Calculated properties

Within r2SCAN+rVV10, Cs2(C6HO4Cl2)2(C6H2O4Cl2)·6H2O [P-1] is found to have a formation energy of -0.8 eV atom⁻¹.